First-principles data

| compound | space group | case | method | electron mobility at 300 K (mean over directions) [cm²/(V s)] | electron mobility at 300 K (along the stress) [cm²/(V s)] | electron mobility at 300 K (across the stress, on average) [cm²/(V s)] | hole mobility at 300 K (mean over directions) [cm²/(V s)] | hole mobility at 300 K (along the stress) [cm²/(V s)] | hole mobility at 300 K (across the stress, on average) [cm²/(V s)] |
|---|---|---|---|---|---|---|---|---|---|
| GeS2 | I-42d | +2.4% uniaxial strain along [110] | PBEsol on HSE06 bands+SOC | 14.22 | 11.75 | 15.45 | 34.99 | 30.18 | 37.40 |